DFT results

We ran r2SCAN on BaAuZn2Ga in I4mm and found that its a-axis length is 4.581 Å and its lattice parameter c is 10.58 Å.
When a P<sub>As</sub> center in monoclinic Zn<sub>3</sub>AsCl<sub>3</sub> in Pm, No. 6 (1 out of 4) is calculated with r2SCAN, the a-axis length is 6.519 Å, the unit cell dimension b is 4.012 Å, the lattice parameter c is 6.714 Å, the mean distance between the dopant and its 4 nearest neighbours is 2.268 Å and the ΔV<sub>atom</sub>/V<sub>atom</sub> is -1.257 %.